## baddeleyite (ZrO₂), chlorine-on-oxygen substitution next to a tantalum-on-zirconium substitution (Cl_{O}–Ta_{Zr}), charge 0, spin 1, on the O site with 3 Zr at a mean 2.09 Å, about C1 symmetry, nucleus: O with 3 Zr at 2.15 to 2.21 Å and 1 Ta at 2.16 Å, 2.16 Å from the atom with the most spin
DD-PBE0 on HSE06 geometries results
¹⁷O isotropic hyperfine coupling constant: -0.36 MHz
¹⁷O dipolar hyperfine coupling T (A∥ = a_iso + 2T): 2.47 MHz
spin-up minus spin-down electron count in the atom's Voronoi cell: 0.083 electrons

## HfO2 (Pca21), In on Hf's site, charge +1, spin 1, about C1 symmetry, nucleus: O with 3 Hf at 2.04 to 2.25 Å, 2.42 Å from the atom with the most spin
DD-PBE0 on HSE06 geometries results
remark: a lower, rearranged state exists; the electron may be partly the host's own
¹⁷O isotropic hyperfine coupling constant: -14.5 MHz
¹⁷O dipolar hyperfine coupling T (A∥ = a_iso + 2T): -17.6 MHz
nuclear quadrupole coupling constant of ¹⁷O: -3.65 MHz
spin-up minus spin-down electron count in the atom's Voronoi cell: 0.215 electrons